Calculated properties

Q: What does AM05 give for ordered Hg0.75Zn0.25Se0.5Te0.25S0.25 (space group Pm, #6) (-1% biaxial strain in the (001) plane)?
A: The E(ε) − E(0) is 1.350 meV/atom and the mean in-plane stress σ_∥ (positive = tensile) is -0.776 GPa.

Q: What does PET-OMAD-S (machine-learned potential) give for Au3CuSn4 (space group C2/m, #12) (-3% biaxial strain in the (001) plane)?
A: The E(ε) − E(0) is 12.83 meV/atom and the mean in-plane stress σ_∥ (positive = tensile) is -3.197 GPa.

Task: estimate the GFN1-xTB (tight binding) result for Ti3VC2N2 (space group R3m) (-3% biaxial strain in the (0001) plane).
Answer: E(ε) − E(0) 25.69 meV/atom and mean in-plane stress σ_∥ (positive = tensile) -16.02 GPa

Q: What does WC give for AgAlO2 (space group P63/mmc) (+4.5% biaxial strain in the (0001) plane, other dimensions held)?
A: The E(ε) − E(0) is 47.28 meV/atom and the mean in-plane stress σ_∥ (positive = tensile) is 13.70 GPa.

Q: What does EAM (force field) give for Mo6PtAl (space group Pm-3, #200) (+1.5% uniaxial strain along [110])?
A: The E(ε) − E(0) is 2.866 meV/atom and the uniaxial stress (tension positive) is 3.808 GPa.

Q: What does PBE give for Ge5Si (space group P3m1, #156) (+2.25% biaxial strain in the (11-20) plane, other dimensions held)?
A: The E(ε) − E(0) is 10.94 meV/atom and the mean in-plane stress σ_∥ (positive = tensile) is 3.227 GPa.

Task: estimate the MACE-MPA-0+D3(BJ) (machine-learned potential) result for Cd3Mg3S5Te (space group P3m1) (+2.25% shear strain between [0001] and [1-100]).
Answer: E(ε) − E(0) 0.333 meV/atom and shear component of the stress tensor 0.157 GPa

Task: estimate the GFN1-xTB (tight binding) result for PdNi7Si8 (space group Pm, #6) (+1% biaxial strain in the (010) plane) (remark: doubtful: it relaxed to a cell whose proportions differ from the given one's by over 8%).
Answer: E(ε) − E(0) 1.220 meV/atom and mean in-plane stress σ_∥ (positive = tensile) 0.910 GPa

Q: What does PET-OMat-S (machine-learned potential) give for KLiSe (space group P4/nmm, #129) (-0.8% uniaxial strain along [100])?
A: The E(ε) − E(0) is 0.204 meV/atom and the uniaxial stress (tension positive) is -0.322 GPa.

Task: estimate the PET-OMat-S+D3(BJ) (machine-learned potential) result for Cd5HgS6 (space group Cm, #8) (+0.5% biaxial strain in the (001) plane).
Answer: E(ε) − E(0) 0.366 meV/atom and mean in-plane stress σ_∥ (positive = tensile) 0.464 GPa

Task: estimate the PBE+D3(BJ) result for MgI2O6 (space group P3, #143) (+1.6% biaxial strain in the (0001) plane, other dimensions held).
Answer: E(ε) − E(0) 2.517 meV/atom and mean in-plane stress σ_∥ (positive = tensile) 2.077 GPa

Q: What does PET-MAD-S 1.6 (machine-learned potential) give for WP2 (space group Cmc21) (+2.4% biaxial strain in the (001) plane)?
A: The E(ε) − E(0) is 19.03 meV/atom and the mean in-plane stress σ_∥ (positive = tensile) is 8.454 GPa.